the Σ25 (534)[11-2] symmetric tilt grain boundary in fcc Rh; DFT (PBEsol) (remark: the same calculation in r2SCAN missed its lab check); grain boundary energy: 1.465 J/m²
the Σ3 (111)[1-10] symmetric tilt grain boundary in bcc W; DFT (r2SCAN) (remark: this method missed its lab check); grain boundary energy: 2.584 J/m²; excess volume per area: 0.36 Å
Σ17[001](530) symmetric tilt GB in BCC Mo; DFT (PBEsol) (remark: the same calculation in r2SCAN missed its lab check); grain boundary energy: 1.990 J/m²
Σ9 (111)/(-1-15)[1-10] asymmetric tilt grain boundary in bcc Ta; DFT (r2SCAN) (remark: this method missed its lab check; may depend on the cell's size); grain boundary energy: 1.401 J/m²; excess volume per area: 0.21 Å
Σ9 (221)[1-10] symmetric tilt grain boundary in diamond-cubic Ge; hybrid DFT (HSE06) (remark: not checked against measurements); grain boundary energy: 0.184 J/m²
symmetric Σ13 (510) [001] tilt boundary in face-centered cubic copper; RPBE (remark: the same calculation in r2SCAN missed its lab check); grain boundary energy: 0.770 J/m²
the Σ39 (111) twist grain boundary in fcc Al; RPBE (remark: the same calculation in r2SCAN missed its lab check); grain boundary energy: 0.220 J/m²
the Σ9 (114)[1-10] symmetric tilt grain boundary in fluorite NiSi2; DFT (r2SCAN) (remark: not checked against measurements; a lower structure may exist); grain boundary energy: 0.861 J/m²; excess volume per area: 0.18 Å
asymmetric 43.2° grain boundary (5 -8 4)/(-10 -2 1) (Σ35) in fluorite PtAl2; DFT (r2SCAN) (remark: not checked against measurements; may depend on the cell's size); grain boundary energy: 0.89 J/m²
(-112) twin domain boundary in β-Ga2O3; hybrid DFT (HSE06) (remark: not checked against measurements); grain boundary energy: 0.644 J/m²
Σ75 (7-51)[11-2] symmetric tilt grain boundary in fcc Ag; DFT (r2SCAN) (remark: this method missed its lab check; a lower structure may exist); grain boundary energy: 0.413 J/m²; excess volume per area: 0.27 Å
asymmetric (2 -1 2)/(1 3 -4) GB with 103° misorientation in MnP-type RhSi; RPBE (remark: not checked against measurements); grain boundary energy: 1.05 J/m²
asymmetric 71° grain boundary (0 -1 1)/(2 -3 1) in δ-Ni2Si; RPBE (remark: not checked against measurements); grain boundary energy: 0.52 J/m²
asymmetric 52.2° grain boundary (5 -11 3)/(-5 -9 7) (Σ31) in fluorite CoSi2; DFT (r2SCAN) (remark: not checked against measurements; may depend on the cell's size); grain boundary energy: 1.32 J/m²
(430) symmetric tilt boundary with a Σ25 misorientation about [001] in BCC niobium; RPBE (remark: the same calculation in r2SCAN missed its lab check; may depend on the cell's size); grain boundary energy: 0.701 J/m²
(22-41)[1-100] STGB in hcp Hf; DFT (PBEsol) (remark: the same calculation in r2SCAN missed its lab check; may depend on the cell's size); grain boundary energy: 0.693 J/m²
(21-33) twin boundary in A3 Ru; RPBE (remark: the same calculation in r2SCAN missed its lab check); grain boundary energy: 1.749 J/m²
Σ9 (114)[1-10] symmetric tilt grain boundary in CsCl-type RhAl; DFT (PBEsol) (remark: not checked against measurements); grain boundary energy: 1.360 J/m²
Σ17 (410)[001] symmetric tilt grain boundary in rock-salt TiC; DFT (r2SCAN) (remark: not checked against measurements); grain boundary energy: 2.643 J/m²; excess volume per area: 0.47 Å
Σ51 (551)[1-10] symmetric tilt grain boundary in CsCl-type RuAl; RPBE (remark: not checked against measurements; may depend on the cell's size); grain boundary energy: 1.482 J/m²
asymmetric 48.9° grain boundary (1 -4 0)/(-10 -2 7) (Σ51) in CsCl-type IrAl; DFT (PBEsol) (remark: not checked against measurements); grain boundary energy: 1.65 J/m²
symmetric Σ13 (320) [001] tilt boundary in face-centered cubic iridium; DFT (PBEsol) (remark: the same calculation in r2SCAN missed its lab check); grain boundary energy: 2.071 J/m²
(307)[010] symmetric tilt grain boundary in C11b WSi2; DFT (r2SCAN) (remark: not checked against measurements); grain boundary energy: 1.777 J/m²; excess volume per area: 0.17 Å
Σ5 (210)[001] symmetric tilt grain boundary in rutile TiO2; DFT (PBEsol) (remark: not checked against measurements; may depend on the cell's size; a lower structure may exist); grain boundary energy: 0.693 J/m²